DFT results

## ScFeC₂ (P4/nmm, No. 129)
r2SCAN meta-GGA results
density: 5.01 g/cm³
energy above competing phases: 40 meV/atom
cohesive energy: 6.27 eV/atom
states at Fermi level: 0.27 per eV per atom

## Sc₃₀Ta₆(CN)N₃₅ (Cm, No. 8), spin-unpolarized
r2SCAN meta-GGA results
volume: 11 Å³ per atom

## HfMoTc₂ (Fm3̄m, No. 225)
r2SCAN meta-GGA results
surface energy of the lowest termination of the easiest face: 2.73 J/m²
work function of the lowest termination of the easiest face: 4.44 eV

## Ca2PtN2 (Immm), neutral Ca vacancy, Ca-rich
r2SCAN meta-GGA results
formation energy: 2.6 eV

## Bi₃InS₆ (R3m, No. 160)
r²SCAN+rVV10 results
calculated band gap: 1.2 eV

## Ba₂Ta₂O₇ (Cmcm, No. 63)
r2SCAN meta-GGA results
elongation of the equilibrium shape: 1.26
flatness of the equilibrium shape: 1.96
share of the equilibrium shape on its main form of face: 51 %
mean surface energy of the equilibrium shape: 0.64 J/m²
formation energy of a 5 nm particle: -3.205 eV per atom
sphericity of the equilibrium shape: 0.80

## D019 Sc₃In
r2SCAN meta-GGA results
density: 4.48 g/cm³
energy above competing phases: -24 meV/atom
cohesive energy: 4.00 eV/atom
states at Fermi level: 0.77 per eV per atom
measured: density 4.38 g/cm³ (hexagonal)

## Sr3SbBO3 (P63/mmc)
r2SCAN meta-GGA results
net magnetic moment: 0.0 μB per atom